DFT results

crystal  method  remark  result
ZnSe (110) deposited on Si3Ge (112) [diamond structure (110)]  HSE06  not checked against measurements  VBO (ZnSe − Si3Ge) -1.25 eV; CBO (ZnSe − Si3Ge) 0.25 eV
hexagonal ZnS (10-10) [4H polytype] deposited on AlInP2 (100) [zincblende (110)]  r2SCAN+rVV10 with HSE06 band edges  -  VBO (ZnS − AlInP2) -0.44 eV; CBO (ZnS − AlInP2) 0.82 eV
BeTe (110) deposited on Ge (110), lattice match 2  HSE06  this method missed its lab check  VBO (BeTe − Ge) -0.89 eV; CBO (BeTe − Ge) 0.78 eV
HfSiO4 (100) deposited on AlSb (110)  r2SCAN+rVV10 with HSE06 band edges  -  VBO (HfSiO4 − AlSb) -4.77 eV; CBO (HfSiO4 − AlSb) 0.96 eV
I4/mmm Ba2ZnN2(001) on P-62m SrAs(10-10)  r2SCAN+rVV10 with HSE06 band edges  -  VBO (Ba2ZnN2 − SrAs) 0.39 eV; CBO (Ba2ZnN2 − SrAs) 1.00 eV
Er2O2Se (01-11) deposited on LaCuOSe (101)  r2SCAN+rVV10 with HSE06 band edges  4f levels left out  VBO (Er2O2Se − LaCuOSe) -0.14 eV; CBO (Er2O2Se − LaCuOSe) 0.21 eV
Mg2NF (001) deposited on Ca4As2O (001)  r2SCAN+rVV10 with HSE06 band edges  -  VBO (Mg2NF − Ca4As2O) -1.13 eV; CBO (Mg2NF − Ca4As2O) 0.69 eV
TiO2 (110) (P4_2/mnm) deposited on MoSe2 (0001)  r2SCAN+rVV10 with HSE06 band edges  -  VBO (TiO2 − MoSe2) -2.45 eV; CBO (TiO2 − MoSe2) -0.48 eV
CeO2 (111) deposited on CaMg2As2 (0001)  r2SCAN+rVV10 with HSE06 band edges  -  VBO (CeO2 − CaMg2As2) -2.86 eV; CBO (CeO2 − CaMg2As2) -1.22 eV
LiAlGe (110) deposited on Zn2SnO4 (010) [spinel (110)]  r2SCAN+rVV10 with HSE06 band edges  -  VBO (LiAlGe − Zn2SnO4) 2.96 eV; CBO (LiAlGe − Zn2SnO4) 0.47 eV
Fm-3m CeO2(111) on I4/mmm Bi2O2Se(101)  r2SCAN+rVV10 with HSE06 band edges  -  VBO (CeO2 − Bi2O2Se) -2.40 eV
GaSb (110) deposited on CdZnTe2 (100) [zincblende (110)], lattice match 3  r2SCAN+rVV10 with dielectric-dependent hybrid r2SCAN band edges  this method missed its lab check  VBO (GaSb − CdZnTe2) 0.87 eV; CBO (GaSb − CdZnTe2) -0.37 eV